crystal	space group	theory	result
LiMoO3	P-1	r²SCAN	net spin moment 0.0 μ_B/atom
PbNi2Lu2	Cmmm, orthorhombic	r2SCAN+rVV10, from the Fermi surface	mean intraband plasma frequency 4.50 eV